Calculated properties

- double perovskite Ba₂HoSbO₆: r²SCAN (remark: not the ground state) largest atomic spin magnetic moment 3.852 μB
- SrV2O5 (P21/m): PBEsol+SOC largest atomic spin magnetic moment 0.901 μB, largest absolute orbital contribution to an atom's magnetic moment 0.019 μB
- Mn₂Cl₂BrI (Cm): r²SCAN largest atomic spin magnetic moment 4.524 μB
- copper(II) tantalate(001) surface (P1̄), 5.9 Å slab: r²SCAN+D3(BJ)-ATM (remark: not the ground state) largest atomic spin magnetic moment 0.709 μB
- hexagonal gadolinium indate: MS0 largest atomic spin magnetic moment 6.823 μB
- Mg₂Sc₂MnS₆, slab model of the (110) surface, thickness ≈ 10 Å, indices referred to the ordered cell, Se substituted for the outermost S: HSE largest atomic spin magnetic moment 4.449 μB
- KMnVF₆(112̄0) surface (P312), 8.2 Å slab: HSE largest atomic spin magnetic moment 4.446 μB
- NaCuF3 (Pnma): PBEsol+U (remark: doubtful: the run may have ended in a false, metastable or unconverged electronic or spin state) largest atomic spin magnetic moment 0.000 μB
- SrCuCo₂F₈(010) surface (Cmmm), 3.6 Å slab: HSE largest atomic spin magnetic moment 2.735 μB
- Cr₆Rh₅Pt(001) surface (Immm), 5.6 Å slab: LDA (remark: doubtful: the cells may be in different spin or electronic states, so their differences needn't come from the stated change) largest atomic spin magnetic moment 2.659 μB
- BaMnP2S8 (P-3): SOGGA largest atomic spin magnetic moment 2.793 μB
- InNiF6 (R-3), (10-10) surface, 7.3 Å film: HSE largest atomic spin magnetic moment 2.191 μB
- WRh2Co (Ama2), (010) surface, 9.2 Å film: r²SCAN (remark: doubtful) largest atomic spin magnetic moment 1.417 μB
- Cr₂Si₂O₇ (C2/m): LDA (remark: not the ground state) largest atomic spin magnetic moment 2.820 μB
- NiAlS₂(110) surface (I4̄2d), 7.3 Å slab: GGA-PBEsol largest atomic spin magnetic moment 0.889 μB
- rubidium calcium hydride (Pm3̄m), Y_Ca center, 7.14% Y-doped: HLE17 largest atomic spin magnetic moment 0.488 μB
- sodium ferrite (Pc): r²SCAN-L largest atomic spin magnetic moment 3.603 μB [experimental value: NaFeO2 (β, Pna21): ordered moment 4.2 μB (for Fe, 290 K)]
- CoC₄N₂H₄Cl₂, free-standing 2D crystal: r²SCAN+rVV10 largest atomic spin magnetic moment 2.554 μB
- Ba2AlTaO6 (Fm-3m), W substituting for Ta, 1 in 4: r²SCAN (remark: doubtful: differences from other cells or methods may come from unequal k-meshes, smearings or other settings) largest atomic spin magnetic moment 0.527 μB
- UNCl (P4/nmm), (100) surface, 7.6 Å film: PBEsol+SOC largest atomic spin magnetic moment 1.660 μB, largest absolute orbital contribution to an atom's magnetic moment 2.606 μB
- RuAgCu2, (11-20) film, about 8 Å thick: r²SCAN (remark: doubtful) largest atomic spin magnetic moment 1.042 μB
- GdPdBi, slab model of the (110) surface, thickness of about 12 Å, with substitution of the outermost Gd by Ce: GGA-PBEsol largest atomic spin magnetic moment 6.946 μB
- uranium(V,VI) oxide(101̄0) surface (P6̄2m), 11.7 Å slab: LDA+U largest atomic spin magnetic moment 0.838 μB
- PtCoO₂ delafossite, Nb_Co center, 1 in every 7 substituted: BEEF-vdW largest atomic spin magnetic moment 0.235 μB